Computed values

Compound & System & Method & Remark & Initial-state contribution to the Ga 1s binding energy shift from the average over Ga atoms in the defect-free film [eV] & Initial-state Ga 1s core-level binding energy shift relative to the same atom in the defect-free structure [eV] \\
\hline
a-InGaZnO4 obtained at a quenching rate of 3 K ps⁻¹ & Ga atom (bonded to 4 O; 3.22 Å from the defect) at interstitial H (charge -1; as a hydroxyl; nearest metals Zn at 2.5 Å, Zn at 2.6 Å, Ga at 2.7 Å, Zn at 2.8 Å and Ga at 3.2 Å) & r²SCAN & not checked against measurements; a learned potential made the glass; metals trap two of the electrons, and in HSE06 such forms are almost never as stable as charge +1; includes a lasting rearrangement of the glass; without the cell's charged background, about 0.2 eV higher per unit of positive charge; with the core hole its sign may differ & 0.02 & 0.33 \\